Simulation summary

Crystal	Symmetry	Theory	Remark	Mixing enthalpy with respect to P-43m Rb4GeS4 and P-43m Rb4SnS4 [meV atom⁻¹]
cubic Rb8SnGeS8	F-43m, cubic	DFT (PBE)	doubtful: it includes the strain energy of another functional's geometry	2.405